Calculated properties

According to LDA, cubic PtGaGe (#216) has an enthalpy of formation of -0.51 eV/atom. According to PBEsol, hexagonal Ca2Cu2PAs (#187) has an enthalpy of formation of -0.86 eV/atom.